{"formula": "CuO", "sg": "I4/m", "case": "Fe substituting for Cu, 1 in 16", "xc": "r²SCAN", "remark": "doubtful: the cells may be in different spin or electronic states, so their differences needn't come from the stated change", "substitution energy [eV]": -2.56}
{"formula": "Ru₆NiAl₇", "sg": "R3̄", "case": "Sn_Al defect (next to 2 Ni and 6 Ru), 1 out of 14", "xc": "TM", "remark": "doubtful: it includes the strain energy of another functional's geometry", "substitution energy [eV]": 0.82}
{"formula": "Cs₂Mn₃Te₄", "sg": "Ibam", "case": "Bi_Te defect, 1 out of 16", "xc": "GGA-PBEsol", "remark": "not the ground state; doubtful: it relaxed to a cell whose proportions differ from the given one's by over 8%", "substitution energy [eV]": 1.46}
{"formula": "MoRu₃Si₂", "sg": "P4/mmm", "case": "Co_Ru defect (13-fold site), 1 out of 12", "xc": "GGA-PBEsol", "substitution energy [eV]": 0.31}
{"formula": "α-tellurium dioxide", "sg": "P41212, no. 92", "case": "substitutional gold on the tellurium site, substituted fraction x = 1/8", "xc": "optB88-vdW", "remark": "doubtful: it includes the strain energy of another functional's geometry", "substitution energy [eV]": 4.08}
{"formula": "CeRh₂Si₂", "sg": "I4/mmm", "case": "Ag_Rh defect, 1 out of 10", "xc": "r²SCAN", "remark": "doubtful: it includes the strain energy of another functional's geometry", "substitution energy [eV]": 2.46}
{"formula": "CaYPd₅Si₂", "sg": "P4/mmm", "case": "La_Y defect, 1 out of 4", "xc": "rev-vdW-DF2", "remark": "doubtful: it includes the strain energy of another functional's geometry", "substitution energy [eV]": 0.24}
{"formula": "kesterite Cu2ZnGeS4", "sg": "I-4", "case": "Pb substituting for Zn, 1 in 5", "xc": "HSE", "remark": "doubtful: it includes the strain energy of another functional's geometry", "substitution energy [eV]": 2.09}
{"formula": "La₂Pd₄GaAs₃", "sg": "C222", "case": "Au_Pd defect (site 3 of 3), 1 out of 12", "xc": "r2SCAN+D3(BJ)-ATM", "substitution energy [eV]": 0.75}
{"formula": "2H-tungsten diselenide", "sg": "P6₃/mmc", "case": "Ir_W defect, 1 out of 8", "xc": "HSE06+D3(BJ)", "substitution energy [eV]": 3.19}
{"formula": "Cd₂HgSeTe₂", "sg": "P3m1", "case": "Cl_Se defect (site 1 of 2), 1 out of 6", "xc": "rev-vdW-DF2", "remark": "doubtful: it includes the strain energy of another functional's geometry", "substitution energy [eV]": -0.05}
{"formula": "L10 NiCu", "case": "Ag_Ni defect, 1 out of 16", "xc": "SevenNet-l3i5 (machine-learned potential)", "substitution energy [eV]": 0.35}